Computed values

| Formula | Space group | Case | Method | Remark | Result |
|---|---|---|---|---|---|
| ordered Mg₀.₂₅Zn₀.₇₅S₀.₅Te₀.₅ | P3m1 | Vac_Te[0] (site 2 of 4), 48-atom cell, from the pure elements | PET-OMat-S (machine-learned potential) | - | formation energy 2.28 eV |
| In₂ZrSc₉ | P4/mmm | Y_Sc (site 1 of 4), 1 in 18 | r2SCAN+SOC | - | density of states within about 0.4 eV of the Fermi level 1.304 states/eV per atom |
| Mo₃Zr₃N₄ | R32 | - | r2SCAN+rVV10+SOC | - | density of states within about 0.4 eV of the Fermi level 0.473 states/eV per atom |
| FrIBrCl | R3m | Se_I, 1 in 8 | PBE0 | - | net spin moment of the cell 1 μB; largest spin moment on one atom 0.500 μB |
| YLa₂Mg | C2/m | - | r2SCAN | - | shortest distance between two atoms 3.322 Å |
| K2IrCl2Br4 | C2/m | (110) surface, 11.5 Å film | HSE06 | doubtful: it includes the strain energy of another functional's geometry | surface energy 0.04 J/m2 |
| AgPdSc₂ (110) surface | P4/mmm | 9.4 Å film | vdW-DF3-opt2 | - | work function 3.73 eV |
| Hf2Zr3CrN6 | P-3m1 | V substituting for Hf, 1 in 6 | PBEsol | - | density of states within about 0.4 eV of the Fermi level 0.323 states/eV per atom; spin polarisation near the Fermi level -8.21 %; net spin moment of the cell 6.387 μB; largest spin moment on one atom 1.869 μB |